MnP-type PtSi(100) surface (t_film = 11.2 Å) was studied in rev-vdW-DF2 (remark: doubtful: it includes the strain energy of another functional's geometry), where its surface energy per unit area equals 1.8 J/m^2. A (110)-oriented surface of cassiterite (SnO2) (t_film = 10.2 Å) was studied in r²SCAN+D3(BJ), where its surface energy per unit area equals 1.6 J/m^2. Within bond-order (force field), GaAs(110) surface (t_film = 22.0 Å) is found to have a surface energy per unit area of 1.1 J/m^2. Experiment gives it a surface energy of 0.86 J/m² (zinc-blende, (110) face). Within optB88-vdW, Li3Al2(10-11) surface in R-3m, #166 (t_film = 11.1 Å) (remark: doubtful: it includes the strain energy of another functional's geometry) is found to have a surface energy per unit area of 0.9 J/m^2. Within SevenNet-0 (machine-learned potential), fluorite-type CoSi2(111) surface (t_film = 15.3 Å) is found to have a surface energy per unit area of 0.9 J/m^2. wurtzite MgO(10-10) surface in P63mc, #186 (t_film = 5.7 Å) was studied in GGA-PBEsol, where its surface energy per unit area equals 1.3 J/m^2. Measurements on MgO (Fm-3m) find a mean surface energy of 1 J/m² (298 K, in vacuum). Within GGA-PBE, MnZn(110) surface in Pm-3m, #221 (t_film = 10.4 Å) (remark: doubtful: it includes the strain energy of another functional's geometry) is found to have a surface energy per unit area of 1.5 J/m^2. Within GGA-PBE, LiC(010) surface in Immm, #71 (t_film = 12.0 Å) (remark: doubtful: it includes the strain energy of another functional's geometry) is found to have a surface energy per unit area of 0.9 J/m^2. wurtzite CdO(11-20) surface in P63mc, #186 (t_film = 7.3 Å) was studied in CHGNet 0.3.0 (machine-learned potential), where its surface energy per unit area equals 0.6 J/m^2. In experiments on CdO (Fm-3m), the mean surface energy is 0.5 J/m² (rough surface enthalpy from heat of dissolution of powder, heat of solution calorimetry). Sc2In2AlN5(100) surface in C2/m, #12 (t_film = 13.7 Å) was studied in r²SCAN, where its surface energy per unit area equals 2.8 J/m^2. Within GGA-PBE, the (110) surface of zinc-blende CdTe in F-43m (6.9 Å film) is found to have a surface energy per unit area of 0.3 J/m^2. Within LDA, SrLi4CTe(11-20) surface in R3m, #160 (t_film = 10.6 Å) (remark: doubtful: the cells may differ in a second way, such as a distortion that only some of them made, so their differences needn't come from the stated change) is found to have a surface energy per unit area of 0.5 J/m^2. Within rev-vdW-DF2, HfSnS4(110) surface in Imma, #74 (t_film = 10.2 Å) (remark: doubtful: it includes the strain energy of another functional's geometry) is found to have a surface energy per unit area of 0.5 J/m^2. Within WC, SiC2(11-20) surface in P-3m1, #164 (t_film = 8.7 Å) (remark: doubtful: it includes the strain energy of another functional's geometry) is found to have a surface energy per unit area of 2.0 J/m^2. Within r²SCAN+D3(BJ)-ATM, zircon-type HfSiO4(110) surface (t_film = 9.3 Å) is found to have a surface energy per unit area of 1.7 J/m^2. Fe3MnPtNi(110) surface in P4mm, #99 (t_film = 3.6 Å) was studied in SevenNet-0 (machine-learned potential), where its surface energy per unit area equals 1.5 J/m^2. Within GGA-PBEsol, Hf3C2N(001) surface in Immm, #71 (t_film = 19.4 Å) is found to have a surface energy per unit area of 4.3 J/m^2. NbP(110) surface in I41md, #109 (t_film = 7.0 Å) was studied in GGA-PBEsol, where its surface energy per unit area equals 2.5 J/m^2. Within PET-MAD-S 1.6 (machine-learned potential), the (110) surface of AuAlGa in F-43m (4.3 Å film) is found to have a surface energy per unit area of 1.1 J/m^2. Within rev-vdW-DF2, α-Ga2O3(0001) surface in R-3c, #167 (t_film = 9.0 Å) (remark: doubtful: it includes the strain energy of another functional's geometry) is found to have a surface energy per unit area of 1.3 J/m^2. The (110) surface of MoGeSi in I4mm (11.5 Å film) was studied in GGA-PBE (remark: doubtful: it includes the strain energy of another functional's geometry), where its surface energy per unit area equals 1.9 J/m^2. Within WC, the (111) surface of L12 TaCo3 in Pm-3m (4.1 Å film) (remark: doubtful: it includes the strain energy of another functional's geometry) is found to have a surface energy per unit area of 3.2 J/m^2. The (100) surface of Ga4AlSb5 in Imm2 (8.7 Å film) was studied in LDA, where its surface energy per unit area equals 0.7 J/m^2. Within PET-MAD-S 1.6 (machine-learned potential), CdHgZnS3(11-20) surface in P3m1, #156 (t_film = 4.1 Å) is found to have a surface energy per unit area of 0.3 J/m^2. Within GGA-PBE, Ti5CN4(010) surface in Immm, #71 (t_film = 4.3 Å) is found to have a surface energy per unit area of 1.4 J/m^2. The (11-20) surface of GaAlAsBi in R3m (4.3 Å film) was studied in LDA (remark: doubtful: it includes the strain energy of another functional's geometry), where its surface energy per unit area equals 0.5 J/m^2. Within GGA-PBE, CaMoO4(001) surface in I41/a, #88 (t_film = 5.5 Å) (remark: doubtful: it includes the strain energy of another functional's geometry) is found to have a surface energy per unit area of 0.4 J/m^2. Within EAM (force field), the (001) surface of bcc Fe in Im-3m (7.2 Å film) is found to have a surface energy per unit area of 2.5 J/m^2. In the lab, Fe (δ, Im-3m) shows a mean surface energy of 2.22 J/m² (high temperature, near melting point). Heusler MgNi2Sn(110) surface (t_film = 6.6 Å) was studied in revPBE (remark: doubtful: it includes the strain energy of another functional's geometry), where its surface energy per unit area equals 0.9 J/m^2. The (10-10) surface of Hf3Sb2S3 in P-62m (6.2 Å film) was studied in GGA-PBEsol, where its surface energy per unit area equals 1.5 J/m^2. Within r²SCAN, the (100) surface of Si4C in I-4m2 (3.5 Å film) (remark: doubtful: it includes the strain energy of another functional's geometry) is found to have a surface energy per unit area of 1.0 J/m^2. Within PET-OMat-S (machine-learned potential), the (010) surface of W2Mo in Fmmm (11.1 Å film) is found to have a surface energy per unit area of 3.1 J/m^2.